Simulation summary

Calculations on orthorhombic Ni6Pt6Ti3Hf (space group Fmm2) with BEEF-vdW (remark: doubtful: it includes the strain energy of another functional's geometry) yield an E_f of -0.70 eV/atom. With SOGGA, we obtain for monoclinic Ca6S5 (space group C2/m) an E_f of -1.92 eV/atom. With r2SCAN+SOC, we obtain for BaPdP (space group I41md) an E_f of -1.03 eV/atom. Calculations on ScPtCu (space group I4mm) with PET-OMat-S (machine-learned potential) yield an E_f of -0.74 eV/atom. With HSE06 hybrid DFT, we obtain for tetragonal PbCdP2 (space group I-42d) an E_f of 0.06 eV/atom. Calculations on monoclinic Pb6S5Te (space group P2/m) with DFT-LDA yield an E_f of -0.55 eV/atom. With GGA-PBEsol, we obtain for tetragonal Mg4Ca4Si3Ge (space group I4mm) an E_f of -0.47 eV/atom. Calculations on Nb2CuAl3 (space group P63/mmc) with mBEEF (remark: doubtful: it includes the strain energy of another functional's geometry) yield an E_f of -0.46 eV/atom.